Computed values

With r2SCAN, we obtain for the (110) surface of B2 RuAl (Pm-3m) (10.6 Å film) a density of states within about 0.2 eV of the Fermi level of 0.943 states/eV per atom.
With PBE, we obtain for a (1 0 1)-oriented surface of CuAl2-type In2Ag (film thickness 11.2 Å) (remark: doubtful) a density of states within about 0.2 eV of the Fermi level of 0.373 states/eV per atom.
With PBEsol, we obtain for a (10-10)-oriented surface of Ti2NCl (P-3m1, no. 164) (film thickness 10.5 Å) a density of states within about 0.2 eV of the Fermi level of 0.544 states/eV per atom.
With revPBE, we obtain for L12 Fe3Pt (Pm-3m) a density of states within about 0.2 eV of the Fermi level of 1.046 states/eV per atom, a mean Fermi velocity of 3.267 10⁵ m/s, a spin polarisation near the Fermi level of -59.30 % and a largest spin moment on one atom of 2.720 μB. In experiments on Fe3Pt (Pm-3m), the ordered moment is 2.7 μB (Cu3Au type, for Fe, 4.2 K, atomically ordered).
Calculations on the (11-20) surface of CrMoCN (P3m1) (8.4 Å film) with LDA (remark: doubtful) yield a density of states within about 0.2 eV of the Fermi level of 0.527 states/eV per atom.
Calculations on a (11-20)-oriented surface of IrRu (R-3m, no. 166) (film thickness 5.4 Å) with revPBE yield a density of states within about 0.2 eV of the Fermi level of 1.268 states/eV per atom.
Calculations on a (111) film of Au3Pd (~9 Å thick, outermost Au replaced by Cd) with LDA (VWN) (remark: doubtful) yield a density of states within about 0.2 eV of the Fermi level of 0.401 states/eV per atom.
With r2SCAN, we obtain for the (110) surface of fcc Ir (Fm-3m) (16.3 Å film) a density of states within about 0.2 eV of the Fermi level of 1.138 states/eV per atom.
With rev-vdW-DF2, we obtain for ThCr2Si2-type Rh2BaAs2 a density of states within about 0.2 eV of the Fermi level of 0.639 states/eV per atom.
Calculations on a (1 0 0)-oriented surface of Sn8CuAu (C222, no. 21) (film thickness 9.7 Å) with r2SCAN yield a density of states within about 0.2 eV of the Fermi level of 0.449 states/eV per atom.
Calculations on a (001) film of Mo (~11 Å thick, outermost Mo replaced by Ti) with LDA yield a density of states within about 0.2 eV of the Fermi level of 0.974 states/eV per atom.
Calculations on a (100) film of NiCo4Fe2 (slab thickness of about 10 Å, indexed in the ordered cell, Co atoms nearest the surface replaced with Pt) with PBEsol yield a density of states within about 0.2 eV of the Fermi level of 1.011 states/eV per atom, a spin polarisation near the Fermi level of -53.54 % and a largest spin moment on one atom of 2.761 μB.
Calculations on a (0 0 1)-oriented surface of SnPd (Pnma, no. 62) (film thickness 9.4 Å) with PBE yield a density of states within about 0.2 eV of the Fermi level of 0.529 states/eV per atom.
Calculations on the (110) surface of LiPd2Sb (Fm-3m) (6.8 Å film) with r2SCAN yield a density of states within about 0.2 eV of the Fermi level of 0.336 states/eV per atom.
Calculations on the (100) surface of GaPb2Sn2 (P2/c) (12.2 Å film) with LDA yield a density of states within about 0.2 eV of the Fermi level of 0.416 states/eV per atom.
Calculations on a (1 0 0)-oriented surface of D022 Pd3Nb (I4/mmm, no. 139) (film thickness 5.9 Å) with r2SCAN yield a density of states within about 0.2 eV of the Fermi level of 0.912 states/eV per atom.